crystal; system; method; remark; Fermi contact hyperfine constant of ⁷⁵As [MHz]; axial component T of the As-75 hyperfine tensor (A∥ = a_iso + 2T) [MHz]
GaAs; Pt_Ga, charge -2, spin 1/2, about Cs symmetry, nucleus: As with 1 Pt at 2.42 Å and 3 Ga at 2.43 to 2.44 Å, 2.42 Å from the atom with the most spin; PBEsol on HSE06 geometries; "the isotropic part lacks core polarization; in a test radical the isotropic part was over 25% off the all-electron value"; 354; 44.7